Calculations on monoclinic ZrScRh10 (C2/m, No. 12) with DFT (PBEsol) yield a volume of 14.4 Å³ per atom.

Calculations on monoclinic Cd2Si2As3N (C2, No. 5) with PET-OMat-S (machine-learned potential) yield a volume of 21.0 Å³ per atom.